Compound; Space group; System; Functional; Remark; Result
HZn2PSe5; P-1; -; r²SCAN; -; atomic volume 25.4 Å^3/atom
Ta4Mo3; I4/mmm; -2% uniaxial strain along [100]; r²SCAN; -; atomic volume 16.8 Å^3/atom
Co3Ge; No. 63; ferromagnetic (001) sheets with alternating magnetization; GGA-PBEsol; -; "ρ_calc 9.591 g/cm³; average distance from each atom to its closest neighbor 2.357 angstrom"
Cs2Se5; No. 12; -; revTPSS; -; atomic volume 35.2 Å^3/atom
PbI2; -; two-dimensional crystal; HSE06@PBE; -; computed E_gap 3.19 eV
Cu3PSSe3; Cm; -; HSE; doubtful; effective mass of electrons 0.43 m0
TiSe; No. 62; ε_biax = -2.4% in the (001) plane; GAM; -; "density of states within about 0.2 eV of the Fermi energy 0.496 states/eV per atom; total energy per atom referenced to zero strain 12.90 meV/atom; half-trace of the in-plane stress tensor (compression negative) -4.424 GPa"
MnAu2Ga; No. 225; -; GGA-PBEsol; -; lowest q = 0 optical phonon frequency ν_opt (minus sign if imaginary) 84.83 cm⁻¹